Calculated properties

| formula | symmetry | functional | computed bandgap [eV] |
|---|---|---|---|
| Sr3Ta2TiO9 | P-3m1 | DFT-LDA | 0.00 |